DFT results

Compound; Symmetry; System; Functional; Remark; Result
GdY; P-6m2; -; WC; -; net spin moment 3.80 μB/atom
Hf2Zr2N3; R3m; C substituting for N (next to 3 Hf and 3 Zr), under -0.8% of biaxial strain in the (0001) plane (on the ordered crystal's own axes), 1 in 12; r2SCAN meta-GGA; doubtful: the average over energy may be far from the value at the Fermi level itself, and can even change the other way; density of states within about 0.4 eV of the Fermi energy 0.440 states/eV per atom